Simulation summary

[PBE+U] monoclinic Sr2NiAl3O8 (No. 4): formation enthalpy = -2.96 eV atom⁻¹
[PBE+D3] monoclinic GeSi2N4 (No. 6), +3% uniaxial strain along [010], other dimensions held: calculated E_gap = 3.29 eV
[r2SCAN] WReTe4, 2D form: calculated E_gap = 0.00 eV
[LDA] BiTaSe4 (Cmmm): density of states within about 0.2 eV of the Fermi energy = 0.231 states/eV per atom
[SevenNet-l3i5 (machine-learned potential)] rhombohedral NbCu (No. 166) (remark: without LO-TO splitting): highest optical phonon frequency at Γ = 175 cm⁻¹
[mBJ] tetragonal Ca2TiZrO6 (No. 123) (remark: doubtful): hole eff. mass (directional harmonic avg.) = 1.601 m_0
[r2SCAN] 1T-titanium diselenide (No. 164): density of states within about 0.2 eV of the Fermi energy = 0.243 states/eV per atom, mean Fermi speed = 3.910 10⁵ m/s
[PBEsol] rhombohedral Sc2InGaO6 (No. 146), -1.5% uniaxial strain along [1-100]: frequency of the lowest Γ-point optical mode (negative values denote imaginary frequencies) = 148.7 cm⁻¹, mean high-frequency relative permittivity = 4.756, static refractive index n(0) averaged over directions = 2.181